DFT results

## Ru (P6<sub>3</sub>/mmc), interstitial carbon atom paired with a substitutional sulfur atom on the ruthenium site, 96-site supercell, pair distance 4.73 Å, no shared host neighbors, C coordinated to 6 Ru
r²SCAN results
relaxation volume difference ΔΩ<sub>rel</sub> (pair minus sum of isolated defects): -0.5 Å3
maximum displacement d<sub>max</sub> of the host atoms: 0.25 Å
net Bader charge of carbon: -0.81 e
nearest C–Ru separation: 1.92 Å
net Bader charge of sulfur: -0.54 e
nearest S–Ru separation: 2.39 Å

## monoclinic HfO<sub>2</sub>, C<sub>O</sub>-Zr<sub>Hf</sub> pair, charge -1, spin 1/2, on the O site with 4 Hf at a mean 2.20 Å, about C1 symmetry, nucleus: C with 3 Hf at 2.15 to 2.27 Å and 1 Zr at 2.18 Å, part of the defect and with the most spin
DD-PBE0 on HSE06 geometries results
remark: this charge is never the stable one
isotropic HFCC for ¹³C: 20.3 MHz
axial component b of the carbon-13 hyperfine tensor (A∥ = a + 2b): 58.5 MHz
integrated spin magnetization in the atom's Voronoi volume: 0.693 electrons

## bare Cu2O(111), C atom (bonded to H, O and 2 C) of intact adsorbed iPrOH, coverage 0.81 per nm²
PBEsol ΔSCF on r2SCAN+rVV10 geometries results
remark: not checked against measurements; another termination may be more stable; the surface is metastable, as it has a lower form; includes a rearrangement of the slab; less sure, as electrons probably drifted into a level that the hole pulls down
core-level C 1s binding-energy shift relative to C bonded to H, O and 2 C in gaseous iPrOH: -0.09 eV

## breaking of the Hf-O bond in a cluster model of HfO<sub>2</sub>, Hf(OH)<sub>3</sub>-OHf(OH)<sub>3</sub>, on reaction with H<sub>3</sub>PO<sub>4</sub> in the aqueous phase, 6 extra explicit H2O, [etchant] = 1 M, incoming ligand coordinates to the metal first
PBE0-D3(BJ)/SMD//B3LYP-D4 results
remark: this method missed its lab check; no saddle was found, so a constrained structure stands in for it; includes the metal's uptake of water; the metal may hold too few waters; forms with a further bridge, which can be much lower, were left out
Gibbs free energy of TS2 (Hf–O bond cleavage) relative to the separated reactants at 25 °C: -94.6 kJ mol⁻¹

## a-In-Zn-O (cation ratio In:Zn = 1:2), In atom (bonded to 5 O; 3.28 Å from the defect) at an O vacancy (charge 0; the missing O was bonded to 5 Zn; nearest metals Zn at 1.7 Å, Zn at 1.8 Å, Zn at 2.0 Å, Zn at 2.1 Å and Zn at 2.5 Å)
LAK on r2SCAN geometries results
remark: such values missed their lab check, which had only other elements; a learned potential made the glass; it may ionize in a larger cell
C_Q (e²qQ/h) of ¹¹⁵In: -177 MHz

## InP (F-43m), oxygen interstitial at the P-core 30-degree Shockley partial, Burgers vector 1/6⟨112⟩, line along ⟨110⟩, glide plane (111), core structure: glide set, with its core atoms paired along the line, one defect per 16.7 Å of line
r²SCAN results
nearest-neighbor distance of O at the dislocation core, charge state 0: 1.57 Å
Löwdin atomic charge of O at the dislocation core (defect charge state 0): -0.75 e
lowest-energy site to core center distance (q = 0): 0.7 Å
percentage excess in Voronoi volume, in the pristine core, at its preferred site in charge state 0: 0.4 %

## TiC (Fm-3m), interstitial Ge
PBEsol on r2SCAN geometries results
remark: not checked against measurements; it pushes an atom of C off its site
solution energy of Ge relative to bulk Ge: 5.80 eV

## missing aluminum atom near the interface of Al<sub>0.25</sub>Ga<sub>0.75</sub>N coherently grown on GaN(0001), 3.5 Å into the Al0.25Ga0.75N from interface 2, the N face, (000-1), of GaN against Al0.25Ga0.75N, at a site bonded to 4 N, Fermi level at the VBM of GaN, against fcc Al
HSE06 results
remark: one site in one model; a broken-symmetry spin state; a hybrid's energy for a metal is a doubtful reference; not checked against measurements
E^f (q = +1): 9.05 eV

## non-crystalline In<sub>2</sub>O<sub>3</sub>, O atom (bonded to 4 In; 2.85 Å from the defect) at interstitial H (charge +1; as a hydroxyl; nearest metals In at 2.5 Å, In at 2.6 Å, In at 2.7 Å, In at 2.8 Å and In at 2.9 Å)
r²SCAN results
remark: not checked against measurements; a learned potential made the glass; without the cell's charged background, about 0.2 eV higher per unit of positive charge; with the core hole its sign may differ
initial-state O 1s core-level binding energy shift relative to the O average in the defect-free film: 0.23 eV
initial-state O 1s core-level binding energy shift relative to the same atom in the defect-free structure: 0.09 eV

## MgZn<sub>7</sub>Se<sub>8</sub> (F-43m), Ru<sub>i</sub> defect, atomically ordered alloy
DD-RSH-CAM results
remark: a lower state may be missing; this method missed its lab check on levels
photoluminescence linewidth at 300 K for recombination of a conduction-band electron with the defect in charge state +2: 0.40 eV

## SiH2CH3 adsorbed on Si-terminated NiSi2(111) precovered with 15.6 Ni per nm², 1.15 nm² cell
rev-vdW-DF2 results
minimum adsorbate–surface Si–Ni distance: 2.32 Å
minimum adsorbate–surface H–Ni distance: 1.65 Å
longest C–H bond in the adsorbed species: 1.14 Å
C–Si bond length in the adsorbate: 1.90 Å
longest Si–H bond in the adsorbed species: 1.65 Å

## β-Ga<sub>2</sub>O<sub>3</sub>(010), hydroxylated, terminal OH 5.8 nm⁻², bridging OH 5.8 nm⁻², reaction O-H* + O-Ga(NMe2)2* → (O)2Ga(NMe2)* + HNMe2 (later ligand exchange; following O-H* + Ga(NMe2)3 → O-Ga(NMe2)2* + HNMe2; the grafted Ga is bonded to one O and one OH of the surface), lateral cell area of 1.37 nm²
transition-state theory on RPBE//r2SCAN+rVV10 results
remark: r2SCAN+rVV10 missed its lab check on barriers; other bonds change too; the products lie above the transition state
log10 of the rate constant in s⁻¹ from an intermediate at 100 °C: 9.5
log10 of the rate constant in s⁻¹ from an intermediate at 200 °C: 10.2
log10 of the rate constant in s⁻¹ from an intermediate at 300 °C: 10.7
log10 of the rate constant in s⁻¹ from an intermediate at 400 °C: 11.0

## a-In-Ga-O (cation ratio In:Ga = 2:1), O atom (bonded to 2 In and 1 Ga; 3.01 Å from the defect) at interstitial H (charge -1; as H on metal; nearest metals In at 1.9 Å, In at 1.9 Å, Ga at 2.6 Å, In at 3.2 Å and Ga at 3.3 Å)
LAK on r2SCAN geometries results
remark: such values missed their lab check; a learned potential made the glass; usually not the lowest form at this charge; includes a lasting rearrangement of the glass
¹⁷O C_Q: 4.86 MHz

## N on O's site with added H near the interface of amorphous HfO2 on amorphous InGaZn4O7, 0.5 Å into the amorphous InGaZn4O7 from interface 1
HISS results
remark: one site in one model; the defect moves or rebonds away from this site; its depth differs with its charge; the passivant doesn't stay bonded at the defect; includes a wider rearrangement of the stack; not checked against measurements
energy change on passivation, atoms exchanged with H<sub>2</sub> molecules, Fermi level at midgap of amorphous InGaZn<sub>4</sub>O<sub>7</sub> (negative if exothermic): -1.26 eV

## the aqueous cleavage of the Si-N bond of SiF3-N(SiH3)2 (a cluster model of silicon nitride) by water (helped by acetic acid), 3 further explicit waters, etchant at 1 mol/L, associative path
PBE0-D3(BJ)/SMD//B3LYP-D4 results
remark: this method missed its lab check
Gibbs free energy of the reactant complex relative to the separated reactants at 25 °C: 31.8 kJ mol⁻¹
Gibbs energy of activation Δ‡G for TS1 measured from the isolated reactants (formation of the Si-O bond, 25 °C): 41.6 kJ mol⁻¹
relative Gibbs energy of intermediate 1 (adduct, 25 °C, separated reactants = 0): 5.0 kJ mol⁻¹
ΔG(IM2) relative to isolated reactants (adduct, T = 25 °C): 6.0 kJ mol⁻¹
TS3 free energy referenced to the free reactants (H transfer, 25 °C): 22.7 kJ mol⁻¹
free energy of adduct intermediate IM3 with respect to the isolated reactants at 25 °C: 12.5 kJ mol⁻¹

## bare Co(0001), C atom (in C2H5Zn; bonded to 3 H and C) of the adsorbed product of the step ZnEt2 → ZnEt* + Et*, coverage 1.19 per nm²
RPBE ΔSCF on r2SCAN+rVV10 geometries results
remark: its lab check passed, but had no case like this; the product may have lower forms; the hole is probably overscreened in this small cell; a charge-transfer final state, so the main line may lie higher
C 1s binding energy (referenced to the Fermi level, calibrated to one measured line): 284.58 eV

## 4H-SiC (P63mc), Mg on Si's site next to a vacancy of C, 4H polytype, charge 0, on the C site with 4 Si at 1.88 to 1.90 Å and the Si site with 4 C at 1.88 to 1.89 Å, atom: C with 3 Si at 1.81 to 1.83 Å and 1 Mg at 2.08 Å, 2.1 Å from the defect
HSE06 ΔSCF on r2SCAN geometries results
remark: such values missed their lab check
C 1s BE shift referenced to the same crystallographic site in the pristine host: -1.25 eV
C 1s XPS chemical shift vs. the mean of all carbon sites in the defect-free crystal: -1.28 eV

## the fourth transition state in the aqueous cleavage of the Si-N bond of Si(NH2)F2-NHSiH3 (a cluster model of silicon nitride) by HF2⁻ with NH4⁺, 3 further explicit waters, etchant at 1 mol/L, its parts already together, associative path; at this point: 2 H transfers
B3LYP-D4/C-PCM results
imaginary frequency (absolute value): 1101 cm⁻¹

## Al(dmap)(CH3)2 adsorbed on Al/Cu-terminated θ-CuAl2(101), dmap: 1-dimethylamino-2-propoxide
r2SCAN+rVV10//rev-vdW-DF2 results
remark: the same calculation in rev-vdW-DF2 missed its lab check
ΔE<sub>ads</sub> (negative for stable adsorption): -1.68 eV
ΔE<sub>form</sub>, energy zero set by solid Al and CH<sub>4</sub>, H<sub>2</sub>O, NH<sub>3</sub> and H<sub>2</sub> gases: 3.11 eV

## HfSiO4 (I41/amd), Bi on Hf's site, net spin 0 μB at charge +1 and 1 μB at charge 0
HSE06 results
transition level ε(0/+) measured from the VBM: 1.87 eV
transition level ε(0/+) measured down from the CBM: 5.37 eV

## antipolar Pbca phase of ZrO<sub>2</sub> with In substituted on 6.25% of the cation sites and 1.56% of the O sites vacant for charge compensation, film constrained in plane to the (111) net of the polar phase, biaxially strained by +2%, own lowest-energy orientation, alloy modeled by one Zr<sub>30</sub>In<sub>2</sub>O<sub>63</sub> SQS
r2SCAN+rVV10 results
remark: not checked against measurements
shortest lattice parameter of the pseudocubic cell: 5.089 Å
second-longest pseudocubic lattice parameter: 5.149 Å
maximum pseudocubic lattice parameter: 5.298 Å

## amorphous Si<sub>2</sub>N<sub>2</sub>O with 1.7 × 10¹⁴ NH<sub>2</sub>/cm², 3.4 × 10¹⁴ OH/cm² and 3.4 × 10¹⁴ NH/cm², etch step (*NH)2(*O)Si(OH) + HF(g) + HF(g) → (*NH)2(*O)SiF + HF(g) + H2O(g) (HF replacing OH, with a second HF as the proton's relay), fourfold-coordinated Si, initially 1.62/1.66 Å from its O neighbors and 1.70/1.73 Å from its N neighbors, 1.62 Å bond dissociates, 1.18 nm² simulation cell
rev-vdW-DF2//r2SCAN+rVV10 results
remark: r2SCAN+rVV10 missed its lab check on barriers; a higher saddle may lie on the way; its edge-sharing tetrahedra may be unusually reactive; one patch of a glass that a learned potential made; one site of one small amorphous model; the saddle covers only a later part of the step; the surface is metastable, as it has a lower form
intrinsic activation barrier (referenced to the adsorbed reactants): 1.56 eV
ΔE<sub>TS</sub> vs. isolated reactants: -0.12 eV

## reaction CO* → C* + O* on Al/Co-terminated CoAl(110) precovered with 6.6 O per nm², lateral cell area: 0.91 nm²
harmonic transition-state theory on optB88-vdW//rev-vdW-DF2 results
remark: the same calculation in rev-vdW-DF2 missed its lab check on clean surfaces' barriers; the program warned about an electronic state
lg(k<sub>fwd</sub>/s⁻¹) at 200 °C: -4.0
lg(k<sub>fwd</sub>/s⁻¹) at 300 °C: -1.2
lg(k<sub>fwd</sub>/s⁻¹) at 400 °C: 0.8

## lanthanum-doped cubic SrTiO<sub>3</sub> (space group Pm-3m), 3.7% Sr-site substitution, 6.2×10²⁰ cm⁻³, non-SOC calculation, ordered array of neutral impurities, host at its undoped r2SCAN lattice constants
TASK on r2SCAN geometries results
remark: the same calculation in HSE06 missed its lab check; forms that distort the whole host were lower
calculated bandgap shift of the undoped host with the same number of added electrons and a uniform compensating background: 0.059 eV
Drude effective mass of the pure host with as many conduction electrons on a homogeneous positive background: 0.746 m₀
unscreened plasma energy E<sub>p</sub> of the undoped host with an equal conduction-electron density on a uniform positive background: 1.07 eV